First-principles data

Rh₉Mo₂V in P4/mmm, #123 by r²SCAN -> ε2^inter(3 eV) 25, ε2^inter(5 eV) 5.7
UNI in P4/nmm, #129 by r2SCAN+rVV10 -> ε2^inter(0.5 eV) 6.0, ε2^inter(0.75 eV) 9.2, ε2^inter(1 eV) 6.4, ε2^inter(1.25 eV) 4.1, ε2^inter(1.5 eV) 4.3, ε2^inter(2 eV) 3.5
Cu₃Zr₄As₈ in P4̄m2, #115 by r²SCAN -> ε2^inter(0.5 eV) 31, ε2^inter(0.75 eV) 25, ε2^inter(1 eV) 27, ε2^inter(1.25 eV) 31, ε2^inter(1.5 eV) 28, ε2^inter(2 eV) 21
La₅P₄Te in Immm, #71 by r2SCAN+rVV10 -> ε2^inter(0.5 eV) 5.6, ε2^inter(0.75 eV) 1.3, ε2^inter(1 eV) 0.50, ε2^inter(1.25 eV) 0.34, ε2^inter(1.5 eV) 1.9, ε2^inter(2 eV) 6.9
Mg6Ni2Sn in Immm by r²SCAN -> ε2^inter(0.5 eV) 96, ε2^inter(0.75 eV) 61, ε2^inter(1 eV) 37, ε2^inter(1.25 eV) 30, ε2^inter(1.5 eV) 28, ε2^inter(2 eV) 22
Zn₂CaBaSi₂ in P3̄m1, #164 by r²SCAN -> ε2^inter(0.5 eV) 14, ε2^inter(0.75 eV) 8.9, ε2^inter(1 eV) 8.3, ε2^inter(1.25 eV) 12, ε2^inter(1.5 eV) 20, ε2^inter(2 eV) 16
Ti3AuC in Cmcm by r²SCAN -> ε2^inter(0.5 eV) 54, ε2^inter(0.75 eV) 43, ε2^inter(1 eV) 37, ε2^inter(1.25 eV) 30, ε2^inter(1.5 eV) 27, ε2^inter(2 eV) 18
SbTe₂ in P3̄m1, #164 by r2SCAN+rVV10 -> ε2^inter(0.5 eV) 19, ε2^inter(0.75 eV) 49, ε2^inter(1 eV) 29, ε2^inter(1.25 eV) 13, ε2^inter(1.5 eV) 8.0, ε2^inter(2 eV) 12
IrAu2Sn4 in C2/m by r²SCAN -> ε2^inter(0.5 eV) 71, ε2^inter(0.75 eV) 58, ε2^inter(1 eV) 34, ε2^inter(1.25 eV) 29, ε2^inter(1.5 eV) 27, ε2^inter(2 eV) 22
Ca3Au4Sn in R-3m by r²SCAN -> ε2^inter(3 eV) 7.3, ε2^inter(5 eV) 4.9
TiHfSi₂ in Pmc2₁, #26 by r²SCAN -> ε2^inter(3 eV) 15, ε2^inter(5 eV) 13
ScZrZn2 in P4/mmm by r²SCAN -> ε2^inter(3 eV) 14, ε2^inter(5 eV) 6.1